DFT results

Q: What does PBEsol ΔSCF on r²SCAN+rVV10 geometries give for a surface Zr atom (bonded to 6 O, and to Cl of the adsorbate; 1.1 Å below the adsorbate-free surface's top heavy atom; one of 2 alike) beside intact adsorbed SiHCl3 on bare m-ZrO$_2$($\bar{1}$11) surface (surface concentration Γ = 0.75 nm⁻²) (remark: its lab check passed, but had no case like this; at best metastable, as a reacted form is lower; less sure for a transition metal in a compound)?
A: The Zr 3d5/2 relative binding energy (substrate line set to zero) is 0.08 eV.

Task: estimate the r²SCAN ΔSCF on r²SCAN+rVV10 geometries result for a Zr atom (in C9H17N2Zr; bonded to 2 N and 5 C, and to 2 F of the surface) of reacted ZrCp(NMe2)3 (split into C9H17FN2Zr (with F from the slab, on F) and C2H6N (on Si)) on F-terminated Si(100)-(2×1) (one F per dimer atom) (surface concentration Γ = 0.85 nm⁻²) (remark: not checked against measurements; other products may be lower; less sure for a transition metal in a compound).
Answer: Zr 3d5/2 core-level binding-energy shift relative to Zr bonded to 3 N and 5 C in gaseous ZrCp(NMe2)3 0.98 eV, initial-state part of the Zr 3d5/2 shift (relative to Zr bonded to 3 N and 5 C in gaseous ZrCp(NMe2)3) 1.80 eV and final-state (screening) part of the Zr 3d5/2 shift (relative to Zr bonded to 3 N and 5 C in gaseous ZrCp(NMe2)3) -0.82 eV

Task: estimate the RPBE ΔSCF on r²SCAN+rVV10 geometries result for a Zr atom (bonded to 4 Cl, and to N and 2 Ta of the surface) of intact adsorbed ZrCl4 on clean, distorted cubic TaN(100) surface (surface concentration Γ = 0.65 nm⁻²) (remark: not checked against measurements; the thin slab distorts; the surface is metastable, as it has a lower form; the slab is probably too thin, so it may be 0.4 eV off; less sure for a transition metal in a compound).
Answer: XPS chemical shift of Zr 3d5/2 vs. Zr bonded to 4 Cl in ZrCl$_4$(g) (adsorbate-free surface work function added) -5.93 eV